- CH4 adsorbed on bare Au(111), coverage 0.86 per nm², intact: r2SCAN+rVV10 (remark: the real surface's reconstruction is left out) shortest nonbonded distance from adsorbate H to surface Au 3.17 Å, largest change in C-H bond length on adsorption 0.003 Å